DFT results

formula  symmetry  case  theory  remark  (-1/-3) transition level above the valence band [eV]  (-1/-3) transition level below the conduction band [eV]
Si2N2O  Cmc21  B on Si's site next to a vacancy of O  HSE06  the host may rearrange around B_Si–v_O(-3); B_Si–v_O(-3) may not be converged; at or just beyond a band edge in HSE06  6.94  -0.33